DFT results

## HfN3TiZr (P-6m2)
PBEsol results
volume: 10.9 Å³/atom

## Ca2FeO3 (P-3m1)
SevenNet-0 (machine-learned potential) results
remark: without LO-TO splitting
highest zone-center phonon: 439 cm-1